Calculated properties

| crystal | system | functional | remark | forward activation barrier from the adsorbed reactant [eV] |
|---|---|---|---|---|
| the reaction Ru(cymene)(chd)* → Ru(cymene)* + chd* on Ru(10-15) | chd: 1,3-cyclohexadiene, cymene: p-cymene | r²SCAN+rVV10//rev-vdW-DF2 | the same calculation in rev-vdW-DF2 missed its lab check; an adsorbate's ring lies on the surface, and has nearly left its metal | 0.54 |